First-principles data

According to r²SCAN, orthorhombic magnesium cadmium zinc selenide Mg2CdZnSe4 (Amm2) has a static permittivity of 8.2.